When interstitial H in amorphous SnO2 (156-atom sample no. 6) is calculated with r²SCAN + transition-state theory (remark: a learned potential made the glass; not checked against measurements), the proton/deuteron diffusivity ratio (100 °C) is 1.3, the proton/deuteron diffusivity ratio (200 °C) is 1.3, the proton/deuteron diffusivity ratio (300 °C) is 1.3 and the proton/deuteron diffusivity ratio (400 °C) is 1.4.
When H interstitial in an amorphous Ga-Zn mixed oxide (Ga:Zn = 1:5 by moles of metal) (number of atoms: 150, sample index: 4) is calculated with r²SCAN + transition-state theory (remark: a learned potential made the glass; not checked against measurements), the proton/deuteron diffusivity ratio (200 °C) is 1.0.
When interstitial H in a-InGaZnO4 cooled at a rate of 3 K ps⁻¹ (number of atoms: 168, sample index: 1) is calculated with r²SCAN + transition-state theory (remark: a learned potential made the glass; not checked against measurements), the proton/deuteron diffusivity ratio (100 °C) is 1.5, the proton/deuteron diffusivity ratio (200 °C) is 1.5 and the proton/deuteron diffusivity ratio (300 °C) is 1.5.
We ran r²SCAN + transition-state theory on interstitial H in amorphous In-Ga oxide (In:Ga = 1:2) (180-atom sample no. 8) (remark: a learned potential made the glass; not checked against measurements) and found that its proton/deuteron diffusivity ratio (100 °C) is 1.5, its proton/deuteron diffusivity ratio (200 °C) is 1.4 and its proton/deuteron diffusivity ratio (300 °C) is 1.4.